Simulation summary

| crystal | symmetry | system | functional | remark | result |
|---|---|---|---|---|---|
| Hf3Zr3GaSb2 | P-62m | (10-10) face, slab thickness = 19.5 Å | PBEsol | - | surface energy γ 1.85 J/m^2 |
| SrAgIn2Sn | I4mm | (1 0 0) face, slab thickness = 6.9 Å | r2SCAN | - | workfunction 3.81 eV |
| K4BeAs2 | R-3m | neutral K vacancy (4-fold site), 49-atom cell, from the pure elements | r2SCAN+D3(BJ) | doubtful: it includes the strain energy of another functional's geometry | energy of formation 2.03 eV |
| In2GaP3 | R3 | Si substituting for In (site 2 of 2), 1 in 16 | HSE06 | doubtful | substitution energy 1.39 eV |